Simulation summary

formula; symmetry; case; functional; result
ordered ZnSiP0.5SbAs0.5; P1; P1 ordering, 50% unlike pairs; HSE; formation energy -0.13 eV atom⁻¹
Co-Ni-Ag-Al compound Co2Ni2AgAl5; P2/m; at 2 GPa; r²SCAN; theoretical VBM–CBM gap 0.00 eV
Nb-Co-Ti compound NbCo6Ti5; Cmmm; -; vdW-DF; "N(E) within ~0.4 eV of E_F 1.139 states/eV per atom; DOS spin polarization near E_F 18.22 %; highest spin moment of any atom 1.020 μ_B"
Pb4H6Cl10Si4; P-1; at 3 GPa; GLLB-SC; theoretical minimum vertical band gap 3.091 eV
Na4Ta3NbO12; Im-3m; -; r²SCAN; formation energy -2.87 eV atom⁻¹
gallium chloride GaCl3; P-1; at 2 GPa; DSH; "strong optical absorption onset E_onset at 10 μm⁻¹ 7.453 eV; reflectance at 589 nm 7.433 %; optical constant n at 589 nm 1.750; 589 nm extinction coefficient 0.000; optical constant n at 193 nm 2.007; 193 nm extinction coefficient 0.000"
Be2Mg3Se2Te3; R3m; ε_biax = +1% in the (0001) plane; r²SCAN+rVV10; atomic volume 26.5 Å³/atom
Rb2LiPF6; Fm-3m; -; GGA-PBEsol; "polycrystalline shear modulus in the Voigt-Reuss-Hill approximation 20.37 GPa; polycrystalline Young's modulus (Hill) 53.02 GPa; C11 58.26 GPa; C12 37.56 GPa; C44 31.97 GPa"
CaB2S4; I4/m; -; HSE; theoretical minimum vertical band gap 3.809 eV
Pd2AgCu3; I4/mmm; I4/mmm order with 56% unlike pairs; r²SCAN; formation energy -0.08 eV atom⁻¹
Mn-Fe-Al compound Mn2FeAl5; Amm2; -; GGA-PBEsol; magnetic moment per atom 0.73 μB/atom
Ni-Mo compound NiMo5; Cmmm; -; HISS; theoretical VBM–CBM gap 0.00 eV